## Cu16Cd7PdSi8Te8S24 [Cm], (110) surface
DFT (r2SCAN) results
surface energy γ: 0.42 J/m²

## α-zirconium [P6₃/mmc, No. 194], (112̄2) surface
DFT (r2SCAN) results
surface energy γ: 1.88 J/m²
lab value: Zr (α (hcp), P63/mmc): mean surface energy 1.9 J/m²

## Nd6Mg3GeSe14 [P3], (10-10) surface
DFT (r2SCAN) results
surface energy γ: 0.64 J/m²

## Hf₄Ir₂Pd₂Sn₂SbAs [C2, No. 5], (310) surface
DFT (r2SCAN) results
remark: may be polar
surface energy γ: 1.89 J/m²

## Cu6Ga6Te5Se7 [P1], (201) surface
r2SCAN+rVV10 results
surface energy γ: 0.57 J/m²

## lithium tetraselenophosphate [Pmn2₁, No. 31], (230) surface
DFT (r2SCAN) results
surface energy γ: 0.24 J/m²

## zirconium digermanide [Cmcm, No. 63], (021) surface
DFT (r2SCAN) results
surface energy γ: 1.11 J/m²

## NaAgTa₂O₆ [C2/m, No. 12], (101̄) surface
DFT (r2SCAN) results
surface energy γ: 0.82 J/m²

## SrTi₃O₇ [Cm, No. 8], (010) surface
DFT (r2SCAN) results
surface energy γ: 0.97 J/m²

## SnGe₂₀Si₁₁ [I4̄2m, No. 121], (100) surface
DFT (r2SCAN) results
remark: may be polar
surface energy γ: 1.27 J/m²

## MgMnO₃ [C2/m, No. 12], (201̄) surface
DFT (r2SCAN) results
remark: may be polar
surface energy γ: 1.32 J/m²

## InZrF7 [P21/c], (100) surface
DFT (r2SCAN) results
surface energy γ: 0.49 J/m²

## Ni₁₄Pd₂B [I4/mmm, No. 139], (112) surface
DFT (r2SCAN) results
surface energy γ: 2.11 J/m²

## spinel CdSc₂S₄, (311) surface
r2SCAN+rVV10 results
surface energy γ: 0.88 J/m²

## PtGaSi [R-3m], (01-18) surface
DFT (r2SCAN) results
surface energy γ: 1.14 J/m²

## SrZn₂ [Imma, No. 74], (010) surface
DFT (r2SCAN) results
surface energy γ: 0.83 J/m²

## CeTaC₂ [Pnma, No. 62], (101) surface
DFT (r2SCAN) results
surface energy γ: 1.94 J/m²

## CdInO2 [R-3m], (01-18) surface
DFT (r2SCAN) results
remark: perhaps lowered by a distortion
surface energy γ: 0.03 J/m²

## Ti2Be3Ga [P63/mmc], (10-10) surface
DFT (r2SCAN) results
surface energy γ: 2.30 J/m²

## diiron arsenide [P6̄2m, No. 189], (101̄1) surface
DFT (r2SCAN) results
surface energy γ: 0.43 J/m²

## NaCuTiO₃ [C2/m, No. 12], (001) surface
DFT (r2SCAN) results
surface energy γ: 0.57 J/m²

## La2Mo3O12 [P-421m], (101) surface
DFT (r2SCAN) results
remark: perhaps lowered by a distortion
surface energy γ: 0.46 J/m²

## BaPd₅ [P6/mmm, No. 191], (202̄1) surface
DFT (r2SCAN) results
surface energy γ: 1.25 J/m²

## Cs₂Sc₄O₇ [P3̄1m, No. 162], (101̄0) surface
r2SCAN+rVV10 results
surface energy γ: 0.81 J/m²

## ScSn₂ [P6₂22, No. 180], (112̄0) surface
DFT (r2SCAN) results
surface energy γ: 0.82 J/m²

## schafarzikite-type zinc antimonite, (110) surface
DFT (r2SCAN) results
surface energy γ: 0.26 J/m²

## RbTl3Cl2F2 [R-3m], (11-26) surface
r2SCAN+rVV10 results
surface energy γ: 0.28 J/m²

## CaY7Ag2GeSi6As3 [R3m], (10-11) surface
DFT (r2SCAN) results
surface energy γ: 1.16 J/m²

## Mo₁₀As₇ [Pm, No. 6], (101) surface
DFT (r2SCAN) results
surface energy γ: 0.99 J/m²

## Ca₃MoO₆ [R3̄, No. 148], (123̄2) surface
DFT (r2SCAN) results
surface energy γ: 1.04 J/m²

## Hf₆Ge₁₁ [P1, No. 1], (212) surface
DFT (r2SCAN) results
surface energy γ: 1.36 J/m²

## RaSrTa₂O₇ [Immm, No. 71], (100) surface
DFT (r2SCAN) results
surface energy γ: 0.94 J/m²